| Compound | Case | Theory | Remark | Log10 of the rate constant of crossing the barrier in s⁻¹ (from the adsorbed state, 300 °C) | Log10 of the rate constant of crossing the barrier in s⁻¹ (from the adsorbed state, 400 °C) |
|---|---|---|---|---|---|
| α-cristobalite SiO2(101) with 4.9 Q3 silanols (single Si-OH) per nm² | reaction O-Ni(acac)* + N2H4 → O-Ni(NHNH2)* + Hacac (co-reactant's ligand exchange; following O-H* + Ni(acac)2 → O-Ni(acac)* + Hacac; the grafted Ni is bonded to one O and one OH of the surface), A = 1.63 nm² per surface cell | transition-state theory on ωB97M-V//r2SCAN+rVV10 | r2SCAN+rVV10 missed its lab check on barriers; a spin crossing wasn't calculated; the products lie above the transition state | 2.8 | 4.4 |